compound, symmetry, functional, remark, lowest zone-center optical phonon frequency (negative if imaginary) [cm⁻¹]
NbAlMo6, "P4/mmm, No. 123", PET-OMat-S (machine-learned potential), -, 126.1
TiFeB2, "P21/c, No. 14", PET-OMat-S (machine-learned potential), -, 157.4
Ce4Pt3GeIn2, Amm2, PET-OMat-S (machine-learned potential), -, 53.92
Ti2WB2, "P4/mbm, No. 127", DFT (PBEsol), -, 148.2
Cu2SiS2Se, "Imm2, No. 44", PET-OMAD-S (machine-learned potential), -, 69.53
SrCrF6, "Fm-3m, No. 225", r2SCAN meta-GGA, "doubtful: the run may have ended in a false, metastable or unconverged electronic or spin state", -844.0
CoPt5, P4/mmm, MACE-MPA-0 (machine-learned potential), -, 53.86
BaFeSeO6, "P312, No. 149", DFT (PBEsol), -, 92.79